InGaZnO₄ with an amorphous structure, O atom (neighbours Ga at 1.97 Å (which has 5 O), In at 2.07 Å (5 O), In at 2.08 Å (5 O)), defect-free, quenched sample 2, 1 eV broadening, energy scale calibrated to ZnO's measured peak by LAK with a full core hole on r²SCAN geometries (remark: such values missed their lab check; a learned potential made the glass) → O K-edge onset energy (σ = 0.25 Mb) 531.30 eV, center of mass of the O K-edge XAS spectrum between 528 and 548 eV 538.59 eV, energy position of peak 1 of 4 in the O K-edge X-ray absorption near-edge structure 532.6 eV, energy position of oxygen K-edge XANES peak 2 of 4 534.7 eV, O K-edge XANES peak position (peak 3 of 4) 540.5 eV, energy position of peak 4 of 4 in the O K-edge X-ray absorption near-edge structure 546.4 eV
α-quartz SiO₂, oxygen-site nitrogen (N_O), charge 0, spin 1/2, about C1 symmetry, nucleus: O with 2 Si at 1.61 to 1.62 Å, 2.74 Å from the atom with the most spin by DD-PBE0 on HSE06 geometries → ¹⁷O A_iso -0.15 MHz, ¹⁷O dipolar hyperfine coupling T (A∥ = a_iso + 2T) -1.51 MHz, eQV_zz/h at the ¹⁷O nucleus -5.37 MHz, spin-up minus spin-down electron count in the atom's Voronoi cell 0.006 electrons
freestanding polar orthorhombic (Pmn2_1) HfO₂ (110) slab with 8 cation layers, indexed on a 3.4 × 5.1 × 3.8 Å cell, bare by one-shot HSE06 on r²SCAN+rVV10 orbitals and geometries (remark: this method missed its lab check; the k-mesh can miss a band edge) → mean bulk-based ionization potential (IP) of the top and bottom surfaces 7.94 eV
reaction Ru(CH2CHCH2)2(cod)(g) + 14 O2(g) → Ru(s) + 14 CO2(g) + 11 H2(g), cod: 1,5-cyclooctadiene by RPBE//rev-vdW-DF2 (remark: this method missed its lab check, putting depositions too far uphill) → reaction energy (electronic) -54.96 eV, free energy of reaction, ΔGr, at 200 °C and a partial pressure of 1 bar for each gas -62.43 eV, free energy of reaction, ΔGr, at 300 °C and a partial pressure of 1 bar for each gas -63.63 eV, free energy of reaction, ΔGr, at 400 °C and a partial pressure of 1 bar for each gas -64.88 eV